Computed values

Task: estimate the rev-vdW-DF2 result for SrPbO2 (Fdd2).
Answer: enthalpy of formation -2.04 eV/atom

Task: estimate the r2SCAN+rVV10 result for TlLaP2Se6 (P21).
Answer: enthalpy of formation -0.82 eV/atom

Task: estimate the DFT-PBE result for KAu (Pnma).
Answer: enthalpy of formation -0.32 eV/atom

Q: What does DFT-r2SCAN give for LaYBeO4 (P21/c)?
A: The enthalpy of formation is -3.52 eV/atom.